Crystal	Space group	Method	Result
monoclinic Na$_{2}$Pr$_{4}$O$_{2}$Cl$_{9}$	P2$_{1}$/m, no. 11	DFT (r2SCAN)	elastic constant (C44) 13.4 GPa; elastic constant (C55) 13.2 GPa; elastic constant (C66) 17.7 GPa; elastic constant (C15) 1.5 GPa; elastic constant (C25) -0.1 GPa; elastic constant (C35) -4.6 GPa
triclinic C$_{34}$H$_{18}$O$_{20}$Sr$_{5}$	P$\bar{1}$, no. 2	r2SCAN+rVV10	elastic constant (C24) -2.0 GPa; elastic constant (C25) 0.0 GPa; elastic constant (C26) 6.1 GPa; elastic constant (C34) 1.6 GPa; elastic constant (C35) 3.9 GPa; elastic constant (C36) 2.3 GPa
triclinic TeSe$_{3}$O	P1, no. 1	r2SCAN+rVV10	elastic constant (C45) -0.4 GPa; elastic constant (C46) -0.5 GPa; elastic constant (C56) 4.3 GPa
rhombohedral FeSiP$_{3}$O$_{11}$	R$\bar{3}$c, no. 167	r2SCAN+U	elastic constant (C11) 104 GPa; elastic constant (C12) 8.2 GPa; elastic constant (C13) 23.6 GPa; elastic constant (C33) 180 GPa; elastic constant (C44) 26.2 GPa; elastic constant (C14) -2.0 GPa
orthorhombic NiPdB	Fdd2, no. 43	DFT (r2SCAN)	elastic constant (C11) 329 GPa; elastic constant (C12) 163 GPa; elastic constant (C13) 210 GPa; elastic constant (C22) 305 GPa; elastic constant (C23) 123 GPa; elastic constant (C33) 316 GPa
monoclinic La$_{3}$Pd$_{2}$Ge$_{4}$	C2/m, no. 12	DFT (r2SCAN)	elastic constant (C44) 38.9 GPa; elastic constant (C55) 49.3 GPa; elastic constant (C66) 40.8 GPa; elastic constant (C15) -13.9 GPa; elastic constant (C25) -14.5 GPa; elastic constant (C35) -18.6 GPa
triclinic C$_{3}$H$_{7}$FeN$_{2}$O$_{2}$S	P$\bar{1}$, no. 2	r2SCAN+rVV10	elastic constant (C11) 17.0 GPa; elastic constant (C12) 10.3 GPa; elastic constant (C13) 6.4 GPa; elastic constant (C22) 17.2 GPa; elastic constant (C23) 8.3 GPa; elastic constant (C33) 18.0 GPa
monoclinic HfVO$_{4}$F	C2/m, no. 12	DFT (r2SCAN)	elastic constant (C44) 17.7 GPa; elastic constant (C55) 65.4 GPa; elastic constant (C66) 26.1 GPa; elastic constant (C15) 31.9 GPa; elastic constant (C25) 1.4 GPa; elastic constant (C35) 18.5 GPa
monoclinic MnVTe$_{4}$	P2/m, no. 10	r2SCAN+rVV10	elastic constant (C44) 9.1 GPa; elastic constant (C55) 8.9 GPa; elastic constant (C66) 25.9 GPa; elastic constant (C15) -1.3 GPa; elastic constant (C25) -0.8 GPa; elastic constant (C35) 0.5 GPa
Ca3Al2N4	P21/c	DFT (r2SCAN)	elastic constant (C11) 191 GPa; elastic constant (C12) 65.0 GPa; elastic constant (C13) 80.8 GPa; elastic constant (C22) 184 GPa; elastic constant (C23) 58.2 GPa; elastic constant (C33) 243 GPa
orthorhombic Pt$_{3}$Cu$_{3}$Ga$_{2}$	Pmmm, no. 47	DFT (r2SCAN)	elastic constant (C44) 77.2 GPa; elastic constant (C55) 73.9 GPa; elastic constant (C66) 104 GPa
orthorhombic K$_{2}$PbCu(NO$_{2}$)$_{6}$	Fmmm, no. 69	DFT (r2SCAN)	elastic constant (C11) 74.0 GPa; elastic constant (C12) 23.8 GPa; elastic constant (C13) 14.4 GPa; elastic constant (C22) 72.5 GPa; elastic constant (C23) 14.5 GPa; elastic constant (C33) 61.9 GPa
hexagonal Nb$_{4}$SnC$_{2}$N	P$\bar{6}$m2, no. 187	DFT (r2SCAN)	elastic constant (C11) 376 GPa; elastic constant (C12) 130 GPa; elastic constant (C13) 139 GPa; elastic constant (C33) 362 GPa; elastic constant (C44) 83.8 GPa
tetragonal TmBi$_{2}$O$_{4}$Cl	P4/mmm, no. 123	DFT (r2SCAN)	elastic constant (C11) 187 GPa; elastic constant (C12) 102 GPa; elastic constant (C13) 32.4 GPa; elastic constant (C33) 92.6 GPa; elastic constant (C44) 25.5 GPa; elastic constant (C66) 97.8 GPa
Sr4Sn5Si2	P2/m	DFT (r2SCAN)	elastic constant (C11) 71.5 GPa; elastic constant (C12) 15.7 GPa; elastic constant (C13) 32.1 GPa; elastic constant (C22) 72.8 GPa; elastic constant (C23) 18.8 GPa; elastic constant (C33) 81.3 GPa
Mg2In2Bi	P-1	r2SCAN+rVV10	elastic constant (C45) 0.2 GPa; elastic constant (C46) -0.3 GPa; elastic constant (C56) -8.0 GPa